Relaxed structures from a DFT study of Re on Si's site at the 90° Shockley partial in Si (Fd-3m)

They can include metastable forms and reference structures, such as a clean host or a free molecule. Learned potentials proposed many of the starting structures, and made any amorphous part.

The defect in the dipole's cell (ReSi575, net moment 1 μB), relaxed in r2SCAN:
576
Lattice="18.8433 -18.9121 -0.0004 21.0148 18.9121 -0.0003 0 0 15.3992" pbc="T T T"
Si 16.456 -12.989 0.049
Si 23.084 -12.991 0.045
Si 18.671 -12.202 0.041
Si 25.256 -12.157 0.035
Si 11.93 -9.85 0.03
Si 14.17 -9.049 -0.001
Si 9.705 -5.788 0.047
Si 30.727 5.745 0.042
Si 32.958 6.659 0.049
Si 26.255 9.056 -0.001
Si 28.494 9.857 0.031
Si 15.168 12.172 0.038
Si 21.753 12.212 0.042
Si 17.341 13.004 0.045
Si 21.009 -16.151 0.105
Si 16.56 -15.349 0.093
Si 7.474 -6.655 0.053
Si 9.695 -3.371 0.069
Si 31.773 -2.874 0.136
Si 5.066 -2.748 0.112
Si 35.365 2.755 0.105
Si 8.648 2.898 0.128
Re 30.748 3.335 0.073
Si 4.341 3.569 0.103
Si 23.969 12.999 0.051
Si 17.243 15.357 0.103
Si 23.87 15.359 0.097
Si 19.42 16.162 0.107
Si 37.948 -0.393 0.199
Si 2.482 0.403 0.199
Si 4.739 -0.392 0.264
Si 35.692 0.401 0.272
Si 9.09 0.619 0.534
Si 31.332 -0.594 0.561
Si 29.054 -0.607 1.428
Si 11.36 0.629 1.422
Si 15.743 -0.395 1.687
Si 22.411 -0.386 1.75
Si 18.006 0.396 1.749
Si 24.672 0.404 1.688
Si 26.37 -5.922 1.841
Si 26.433 -3.584 1.801
Si 13.148 -3.474 1.822
Si 19.899 -3.541 1.823
Si 28.647 -2.892 1.785
Si 15.448 -2.741 1.816
Si 22.135 -2.735 1.812
Si 18.285 2.745 1.811
Si 24.969 2.749 1.817
Si 11.776 2.911 1.782
Si 27.274 3.481 1.813
Si 13.991 3.597 1.799
Si 20.521 3.551 1.823
Si 14.053 5.936 1.84
Si 15.295 -9.837 1.929
Si 21.947 -9.843 1.916
Si 28.52 -9.796 1.862
Si 17.527 -9.053 1.917
Si 24.143 -9.036 1.905
Si 30.738 -6.785 1.858
Si 17.559 -6.691 1.873
Si 24.165 -6.692 1.863
Si 13.084 -5.855 1.878
Si 19.792 -5.9 1.864
Si 20.631 5.911 1.864
Si 27.336 5.858 1.876
Si 16.259 6.705 1.862
Si 22.864 6.701 1.873
Si 9.686 6.799 1.858
Si 16.281 9.049 1.906
Si 22.898 9.064 1.917
Si 11.904 9.81 1.863
Si 25.13 9.847 1.929
Si 18.477 9.856 1.916
Si 17.698 -16.142 2.027
Si 19.894 -15.348 2.022
Si 13.094 -13.014 1.982
Si 19.787 -12.993 1.972
Si 15.321 -12.208 1.969
Si 21.984 -12.198 1.963
Si 10.813 -9.029 1.957
Si 10.826 -6.623 1.959
Si 32.916 -5.978 1.968
Si 6.318 -5.886 1.983
Si 32.857 -3.646 2.044
Si 6.244 -3.514 2.023
Si 34.991 -2.765 2.042
Si 8.465 -2.649 2.03
Si 31.976 2.654 2.034
Si 5.439 2.769 2.039
Si 34.202 3.531 2.017
Si 7.567 3.661 2.041
Si 7.508 5.993 1.967
Si 29.595 6.615 1.956
Si 29.61 9.027 1.953
Si 18.44 12.21 1.964
Si 25.106 12.218 1.969
Si 20.639 13.004 1.973
Si 20.534 15.359 2.024
Si 22.731 16.152 2.03
Si 1.411 -0.399 2.118
Si 39.018 0.41 2.118
Si 34.63 -0.421 2.22
Si 5.805 0.422 2.213
Si 8.086 -0.311 2.393
Si 32.359 0.318 2.423
Si 12.374 -0.304 3.417
Si 28.042 0.32 3.419
Si 25.75 -0.394 3.589
Si 14.668 0.406 3.587
Si 29.649 -3.747 3.734
Si 16.551 -3.539 3.747
Si 23.202 -3.529 3.741
Si 18.812 -2.75 3.744
Si 25.424 -2.738 3.717
Si 12.024 -2.646 3.739
Si 19.081 -0.399 3.68
Si 21.336 0.41 3.681
Si 28.389 2.66 3.737
Si 14.997 2.75 3.715
Si 21.607 2.761 3.744
Si 17.219 3.541 3.74
Si 23.868 3.549 3.748
Si 10.774 3.759 3.733
Si 18.639 -9.841 3.847
Si 25.226 -9.824 3.835
Si 14.168 -9.049 3.849
Si 20.853 -9.048 3.836
Si 27.422 -9.049 3.789
Si 14.197 -6.668 3.807
Si 20.885 -6.689 3.794
Si 27.425 -6.729 3.77
Si 29.644 -6.052 3.772
Si 16.452 -5.902 3.793
Si 23.099 -5.885 3.783
Si 17.324 5.898 3.782
Si 23.971 5.911 3.793
Si 10.78 6.064 3.771
Si 12.998 6.741 3.769
Si 19.538 6.701 3.793
Si 26.227 6.675 3.805
Si 13.002 9.061 3.79
Si 19.57 9.06 3.836
Si 26.255 9.056 3.849
Si 15.198 9.837 3.836
Si 21.786 9.852 3.847
Si 16.561 -15.347 3.944
Si 16.457 -12.988 3.9
Si 23.083 -12.991 3.894
Si 18.673 -12.201 3.891
Si 25.256 -12.158 3.885
Si 11.929 -9.851 3.882
Si 7.475 -6.658 3.901
Si 9.705 -5.789 3.896
Si 9.695 -3.372 3.918
Si 30.715 3.382 3.917
Si 30.717 5.793 3.894
Si 32.947 6.662 3.9
Si 28.495 9.853 3.88
Si 15.168 12.171 3.887
Si 21.753 12.212 3.892
Si 17.342 13 3.897
Si 23.968 12.999 3.9
Si 23.87 15.359 3.947
Si 21.008 -16.151 3.955
Si 31.776 -2.893 3.987
Si 5.066 -2.748 3.961
Si 2.481 0.403 4.049
Si 35.366 2.755 3.962
Si 8.648 2.898 3.978
Si 4.341 3.568 3.953
Si 17.244 15.351 3.958
Si 19.419 16.161 3.958
Si 4.739 -0.392 4.114
Si 37.949 -0.393 4.05
Si 35.693 0.4 4.12
Si 31.333 -0.618 4.396
Si 9.09 0.619 4.383
Si 29.059 -0.617 5.272
Si 11.36 0.629 5.272
Si 15.743 -0.395 5.537
Si 24.675 0.407 5.538
Si 26.431 -3.585 5.65
Si 28.646 -2.899 5.633
Si 22.413 -0.385 5.599
Si 18.005 0.396 5.599
Si 11.776 2.911 5.632
Si 13.991 3.597 5.649
Si 28.52 -9.797 5.712
Si 30.738 -6.786 5.709
Si 17.559 -6.691 5.723
Si 24.164 -6.693 5.712
Si 13.084 -5.854 5.728
Si 19.792 -5.899 5.714
Si 26.37 -5.923 5.69
Si 13.148 -3.473 5.672
Si 19.9 -3.54 5.673
Si 15.448 -2.741 5.665
Si 22.136 -2.734 5.662
Si 18.284 2.746 5.661
Si 24.971 2.752 5.666
Si 27.272 3.485 5.671
Si 20.519 3.552 5.673
Si 14.053 5.936 5.69
Si 20.63 5.911 5.713
Si 27.338 5.864 5.727
Si 16.259 6.705 5.712
Si 22.863 6.701 5.722
Si 9.686 6.799 5.708
Si 11.904 9.81 5.713
Si 13.091 -13.017 5.83
Si 19.788 -12.992 5.822
Si 15.318 -12.209 5.818
Si 21.985 -12.197 5.813
Si 15.294 -9.838 5.779
Si 21.947 -9.843 5.766
Si 17.526 -9.054 5.766
Si 10.814 -9.025 5.807
Si 24.143 -9.036 5.755
Si 10.827 -6.62 5.81
Si 32.917 -5.983 5.82
Si 6.318 -5.886 5.832
Si 7.508 5.993 5.816
Si 29.597 6.63 5.806
Si 16.281 9.049 5.756
Si 29.609 9.034 5.808
Si 22.898 9.064 5.766
Si 25.13 9.848 5.778
Si 18.477 9.854 5.767
Si 18.441 12.208 5.816
Si 25.106 12.219 5.819
Si 20.639 13.003 5.823
Si 17.697 -16.142 5.879
Si 19.894 -15.348 5.871
Si 32.858 -3.652 5.898
Si 6.244 -3.514 5.872
Si 34.986 -2.759 5.891
Si 8.465 -2.649 5.88
Si 31.958 2.656 5.881
Si 5.44 2.769 5.888
Si 34.178 3.523 5.867
Si 7.568 3.661 5.89
Si 20.534 15.359 5.874
Si 22.731 16.152 5.88
Si 1.411 -0.4 5.968
Si 39.018 0.41 5.969
Si 34.619 -0.412 6.066
Si 5.806 0.422 6.063
Si 8.086 -0.311 6.243
Si 32.338 0.322 6.25
Si 12.374 -0.304 7.267
Si 28.048 0.315 7.267
Si 25.753 -0.394 7.437
Si 14.667 0.407 7.437
Si 19.081 -0.398 7.529
Si 21.337 0.41 7.53
Si 27.423 -9.048 7.639
Si 20.885 -6.689 7.643
Si 27.426 -6.728 7.619
Si 29.645 -6.05 7.622
Si 16.452 -5.901 7.643
Si 23.099 -5.885 7.632
Si 29.65 -3.744 7.584
Si 16.551 -3.538 7.596
Si 23.203 -3.528 7.59
Si 18.813 -2.75 7.593
Si 25.425 -2.738 7.566
Si 12.024 -2.646 7.589
Si 28.396 2.658 7.588
Si 14.997 2.75 7.566
Si 21.606 2.761 7.593
Si 17.219 3.541 7.59
Si 23.867 3.55 7.595
Si 10.774 3.758 7.583
Si 17.323 5.898 7.633
Si 23.97 5.913 7.642
Si 10.78 6.064 7.621
Si 12.998 6.741 7.62
Si 19.538 6.7 7.643
Si 13.002 9.062 7.64
Si 16.457 -12.988 7.748
Si 23.084 -12.991 7.744
Si 18.672 -12.201 7.74
Si 25.257 -12.157 7.735
Si 11.93 -9.848 7.732
Si 18.639 -9.841 7.696
Si 25.226 -9.823 7.684
Si 14.169 -9.047 7.699
Si 20.854 -9.047 7.685
Si 14.198 -6.666 7.657
Si 9.705 -5.787 7.747
Si 30.717 5.8 7.744
Si 26.225 6.678 7.656
Si 32.949 6.665 7.75
Si 19.571 9.059 7.687
Si 26.254 9.059 7.699
Si 15.198 9.836 7.687
Si 21.786 9.852 7.697
Si 28.493 9.862 7.73
Si 15.169 12.17 7.74
Si 21.753 12.212 7.742
Si 17.341 13.003 7.746
Si 21.011 -16.151 7.803
Si 16.556 -15.348 7.793
Si 7.474 -6.653 7.751
Si 9.695 -3.371 7.768
Si 31.776 -2.884 7.834
Si 5.066 -2.748 7.811
Si 35.358 2.758 7.806
Si 8.648 2.898 7.828
Si 30.725 3.385 7.767
Si 4.343 3.569 7.802
Si 23.969 12.999 7.75
Si 17.241 15.355 7.806
Si 23.87 15.359 7.797
Si 19.418 16.162 7.807
Si 37.945 -0.392 7.899
Si 2.482 0.403 7.899
Si 4.739 -0.392 7.964
Si 35.686 0.403 7.966
Si 31.334 -0.605 8.242
Si 9.09 0.619 8.233
Si 29.061 -0.616 9.123
Si 11.36 0.629 9.122
Si 15.743 -0.395 9.386
Si 22.414 -0.385 9.448
Si 18.005 0.396 9.448
Si 24.676 0.406 9.387
Si 26.371 -5.922 9.54
Si 26.432 -3.584 9.5
Si 13.148 -3.473 9.522
Si 19.9 -3.54 9.522
Si 28.647 -2.897 9.483
Si 15.448 -2.74 9.515
Si 22.136 -2.734 9.511
Si 18.284 2.745 9.511
Si 24.969 2.752 9.513
Si 11.776 2.911 9.482
Si 27.269 3.485 9.518
Si 13.991 3.597 9.499
Si 20.52 3.552 9.522
Si 14.053 5.936 9.54
Si 15.295 -9.837 9.629
Si 21.948 -9.843 9.615
Si 28.521 -9.796 9.562
Si 17.527 -9.053 9.616
Si 24.144 -9.036 9.604
Si 30.738 -6.784 9.559
Si 17.56 -6.69 9.573
Si 24.165 -6.692 9.562
Si 13.085 -5.853 9.578
Si 19.792 -5.899 9.563
Si 20.63 5.911 9.563
Si 27.336 5.865 9.577
Si 16.259 6.705 9.563
Si 22.863 6.702 9.573
Si 9.687 6.8 9.558
Si 16.281 9.049 9.607
Si 22.898 9.065 9.617
Si 11.904 9.811 9.563
Si 25.13 9.848 9.629
Si 18.477 9.856 9.617
Si 17.702 -16.142 9.723
Si 19.897 -15.348 9.719
Si 13.093 -13.013 9.68
Si 19.788 -12.992 9.671
Si 15.32 -12.207 9.667
Si 21.985 -12.197 9.662
Si 10.814 -9.024 9.658
Si 10.827 -6.619 9.66
Si 32.916 -5.977 9.67
Si 6.317 -5.884 9.682
Si 32.855 -3.645 9.748
Si 6.244 -3.513 9.723
Si 34.985 -2.756 9.74
Si 8.465 -2.648 9.73
Si 31.963 2.665 9.729
Si 5.44 2.769 9.738
Si 34.184 3.528 9.718
Si 7.568 3.662 9.74
Si 7.508 5.993 9.666
Si 29.592 6.638 9.653
Si 29.607 9.04 9.655
Si 18.44 12.21 9.665
Si 25.106 12.219 9.669
Si 20.638 13.004 9.673
Si 20.533 15.36 9.724
Si 22.73 16.153 9.729
Si 1.41 -0.399 9.817
Si 39.017 0.41 9.816
Si 34.619 -0.409 9.917
Si 5.806 0.422 9.913
Si 8.086 -0.311 10.093
Si 32.338 0.328 10.102
Si 12.374 -0.304 11.117
Si 28.048 0.315 11.118
Si 25.752 -0.394 11.287
Si 14.668 0.406 11.287
Si 29.653 -3.737 11.435
Si 16.551 -3.538 11.446
Si 23.202 -3.528 11.44
Si 18.813 -2.75 11.443
Si 25.424 -2.738 11.416
Si 12.024 -2.646 11.439
Si 19.081 -0.399 11.379
Si 21.336 0.409 11.378
Si 14.997 2.75 11.416
Si 28.39 2.659 11.433
Si 21.606 2.76 11.443
Si 17.22 3.54 11.44
Si 23.868 3.55 11.444
Si 10.774 3.759 11.433
Si 18.64 -9.84 11.546
Si 25.227 -9.822 11.534
Si 14.169 -9.046 11.549
Si 20.854 -9.047 11.535
Si 27.424 -9.045 11.489
Si 14.198 -6.666 11.507
Si 20.885 -6.688 11.493
Si 27.428 -6.724 11.469
Si 29.647 -6.044 11.472
Si 16.452 -5.901 11.493
Si 23.099 -5.885 11.482
Si 17.324 5.897 11.483
Si 23.97 5.912 11.493
Si 10.78 6.064 11.471
Si 12.998 6.742 11.469
Si 19.538 6.7 11.493
Si 26.225 6.676 11.508
Si 13.002 9.062 11.49
Si 19.571 9.059 11.536
Si 26.255 9.057 11.549
Si 15.198 9.838 11.536
Si 21.786 9.852 11.547
Si 16.57 -15.346 11.639
Si 16.46 -12.987 11.597
Si 23.084 -12.99 11.594
Si 18.674 -12.2 11.59
Si 25.257 -12.156 11.585
Si 11.931 -9.847 11.582
Si 7.473 -6.653 11.602
Si 9.705 -5.787 11.597
Si 9.695 -3.371 11.618
Si 35.378 2.759 11.644
Si 30.707 3.412 11.6
Si 30.714 5.816 11.588
Si 32.95 6.667 11.599
Si 28.492 9.861 11.58
Si 15.168 12.172 11.589
Si 21.753 12.212 11.592
Si 17.341 13.005 11.597
Si 23.969 12.999 11.6
Si 23.87 15.359 11.646
Si 21.01 -16.151 11.654
Si 31.779 -2.871 11.687
Si 5.066 -2.748 11.661
Si 37.946 -0.392 11.749
Si 2.482 0.404 11.748
Si 8.648 2.898 11.678
Si 4.342 3.569 11.652
Si 17.24 15.359 11.656
Si 19.418 16.163 11.657
Si 4.739 -0.392 11.814
Si 35.69 0.405 11.815
Si 31.332 -0.587 12.102
Si 9.09 0.619 12.083
Si 29.057 -0.61 12.979
Si 11.36 0.629 12.972
Si 15.744 -0.395 13.236
Si 24.672 0.403 13.237
Si 26.431 -3.584 13.349
Si 28.645 -2.894 13.334
Si 22.411 -0.386 13.297
Si 18.006 0.396 13.298
Si 11.776 2.911 13.332
Si 13.991 3.597 13.349
Si 28.521 -9.795 13.412
Si 30.738 -6.783 13.409
Si 17.559 -6.691 13.423
Si 24.165 -6.692 13.412
Si 13.084 -5.854 13.427
Si 19.792 -5.9 13.413
Si 26.371 -5.922 13.389
Si 13.148 -3.473 13.372
Si 19.899 -3.54 13.372
Si 15.449 -2.741 13.365
Si 22.135 -2.735 13.361
Si 18.285 2.745 13.361
Si 24.965 2.749 13.364
Si 27.266 3.482 13.363
Si 20.522 3.551 13.372
Si 14.053 5.936 13.389
Si 20.63 5.911 13.413
Si 27.342 5.862 13.428
Si 16.259 6.705 13.412
Si 22.864 6.701 13.423
Si 9.686 6.8 13.407
Si 11.904 9.812 13.413
Si 13.095 -13.018 13.527
Si 19.787 -12.992 13.521
Si 15.321 -12.209 13.516
Si 21.985 -12.197 13.512
Si 15.295 -9.837 13.478
Si 21.948 -9.843 13.465
Si 17.527 -9.054 13.466
Si 10.813 -9.026 13.507
Si 24.143 -9.036 13.454
Si 10.827 -6.62 13.51
Si 32.916 -5.975 13.519
Si 6.318 -5.886 13.533
Si 7.508 5.993 13.516
Si 29.599 6.632 13.509
Si 16.281 9.049 13.456
Si 29.607 9.038 13.505
Si 22.898 9.064 13.466
Si 25.13 9.848 13.479
Si 18.477 9.855 13.466
Si 18.441 12.21 13.514
Si 25.106 12.219 13.519
Si 20.639 13.004 13.523
Si 17.7 -16.141 13.576
Si 19.896 -15.348 13.571
Si 32.854 -3.642 13.598
Si 6.244 -3.514 13.573
Si 34.983 -2.75 13.591
Si 8.465 -2.649 13.58
Si 31.961 2.686 13.556
Si 5.439 2.769 13.588
Si 34.207 3.522 13.555
Si 7.568 3.662 13.59
Si 20.534 15.36 13.573
Si 22.731 16.152 13.579
Si 1.411 -0.399 13.667
Si 39.018 0.411 13.666
Si 34.618 -0.398 13.77
Si 5.805 0.422 13.762
Si 8.086 -0.311 13.942
Si 32.332 0.338 13.975
Si 12.374 -0.304 14.966
Si 28.026 0.305 14.967
Si 25.739 -0.406 15.138
Si 14.668 0.406 15.137
Si 19.082 -0.399 15.229
Si 21.337 0.409 15.229
Si 27.423 -9.047 15.339
Si 20.883 -6.691 15.343
Si 27.426 -6.726 15.319
Si 29.644 -6.047 15.322
Si 16.452 -5.902 15.343
Si 23.097 -5.888 15.332
Si 29.65 -3.741 15.286
Si 16.551 -3.538 15.296
Si 23.198 -3.533 15.29
Si 18.813 -2.75 15.293
Si 25.418 -2.746 15.266
Si 12.024 -2.646 15.289
Si 14.998 2.75 15.265
Si 28.42 2.652 15.274
Si 21.609 2.76 15.293
Si 17.22 3.54 15.289
Si 23.871 3.549 15.298
Si 10.773 3.759 15.282
Si 17.324 5.897 15.332
Si 23.972 5.912 15.342
Si 10.78 6.064 15.32
Si 12.999 6.741 15.319
Si 19.538 6.701 15.343
Si 13.002 9.062 15.339
Si 18.638 -9.842 15.396
Si 25.226 -9.823 15.384
Si 20.853 -9.049 15.385
Si 14.197 -6.667 15.357
Si 26.227 6.675 15.355
Si 19.571 9.059 15.386
Si 15.198 9.837 15.385
Si 21.786 9.852 15.397
